First-principles data

hexagonal Al<sub>6</sub>Ga<sub>2</sub>Co(10-11) surface (P-62m), spin polarization neglected; r²SCAN; surface energy: 1.08 J/m2
monoclinic MoAl<sub>16</sub>Ga<sub>8</sub>In<sub>7</sub>O<sub>48</sub> (C2); r²SCAN; volume: 11.6 Å³/atom
orthorhombic RuCaO<sub>4</sub>(111) surface (Pbcn); r²SCAN; surface energy: 0.47 J/m2
BaPd3Ag2 (Cmmm), (041) surface; r²SCAN; work function: 3.48 eV
monoclinic HfCrTe<sub>4</sub> (P2/m); r²SCAN+rVV10; density: 7.20 g/cm³; energy above competing phases: 31 meV/atom; cohesive energy: 4.06 eV/atom; states at Fermi level: 0.36 per eV per atom
orthorhombic BiZr (Cmcm); r²SCAN+rVV10; bulk modulus: 93 GPa
orthorhombic OsW<sub>2</sub>Ta<sub>3</sub> (Cmmm); r²SCAN; magnetic moment: 0.00 μB/atom
triclinic IrZn<sub>3</sub>Cd<sub>8</sub>Te<sub>12</sub> (P1); r²SCAN+rVV10; density: 6.12 g/cm³; cohesive energy: 2.61 eV/atom
tetragonal Ag<sub>6</sub>GeO<sub>8</sub>Se (I4<sub>1</sub>/amd), neutral V<sub>Ag</sub> center; r²SCAN; change of the net moment by a vacancy: 0.00 μB
orthorhombic SnTi<sub>5</sub> (Cmcm); r²SCAN; largest atomic moment: 0.78 μB; magnetisation: 0.00 T; size of the spin polarisation at Fermi level: 0.00 %
InGaBi2 (I-42d), (102) surface; r²SCAN; surface energy: 0.36 J/m2
trigonal Bi<sub>2</sub>PtPd(11-20) surface (P-3m1); RPBE; adsorption energy of H by RPBE: -0.10 eV